Simulation summary

We ran HSE06 on a Si vacancy near the interface of SiO2 on relaxed Si0.25Ge0.75(001) (1.0 Å into the Si0.25Ge0.75 from interface 1, at a site bonded to 1 Ge + 1 O + 2 Si) (remark: one site in one model; one charge is only metastable; a nearby site is lower; a lower state of another sort isn't counted; includes a wider rearrangement of the stack; its rebonding leaves an atom further out short of a bond; this method missed its lab check) and found that its +1/0 trap level above the Si0.25Ge0.75 valence band edge is -0.37 eV, its EC − Et (+1/0, Si0.25Ge0.75) is 1.20 eV, its E(+1/0) − EV, with EV of amorphous SiO2 is 3.99 eV and its trap depth below the conduction band of amorphous SiO2, +1/0 transition is 3.48 eV.